Calculated properties

protonic defect bonded to O at the (110) 180° domain wall of ferroelectric orthorhombic Hf0.5Zr0.5O2 (space group Pca2₁), tetragonal pattern inverted, polar layers in registry, alternating cation planes along c, charge state +1, defect at fractional (0.25, 0.75, 0.25) of the non-polar parent, O site with 3-fold coordination, 74 Å² of wall area per defect, wall motion with oxygen crossing the cation plane | LDA on r2SCAN+rVV10 geometries (remark: not checked against measurements; depends on the cell's width; uncorrected for its images' field, which can attract the wall) | domain-wall step barrier through the defect, easier direction: 0.184 eV | domain-wall step barrier through the defect, harder direction: 0.277 eV | overall migration barrier of the domain wall past the defect in the easier direction: 0.410 eV | overall DW propagation barrier across the defect site (harder direction): 0.410 eV
V_O at the 180° domain wall parallel to (010) in the polar orthorhombic Pca2₁ phase of ZrO2, DW type: tetragonal pattern conserved with no polar-layer offset, charge: 0, defect position in nonpolar parent cell: (0.25, 0.25, 0.25), site: 4-fold O, DW area per defect: 54 Å², DW motion: O stays in its cation tetrahedron | PBEsol on r2SCAN+rVV10 geometries (remark: not checked against measurements) | domain-wall step barrier through the defect, easier direction: 0.143 eV | domain-wall step barrier through the defect, harder direction: 0.143 eV | overall migration barrier of the domain wall past the defect in the easier direction: 0.200 eV | overall DW propagation barrier across the defect site (harder direction): 0.201 eV | domain-wall motion barrier without the defect, for the same wall area: 0.098 eV
La(Hf) substitutional point defect at the 180° domain wall with (010) wall plane in FE orthorhombic Pca2_1 HfO2, with the tetragonal pattern reversed and the polar layers in register, which is locally Pbca, at +1% biaxial strain across the polar axis, charge -1, defect at (0, 0, 0) of the non-polar parent's cell, one defect per 53 Å² of wall, wall moving with oxygen crossing the cation plane | HSE06 on r2SCAN+rVV10 geometries (remark: not checked against measurements; uncorrected for its images' field, which can attract the wall) | domain-wall step barrier through the defect, easier direction: 0.978 eV | domain-wall step barrier through the defect, harder direction: 1.032 eV | overall migration barrier of the domain wall past the defect in the easier direction: 1.064 eV | overall DW propagation barrier across the defect site (harder direction): 1.148 eV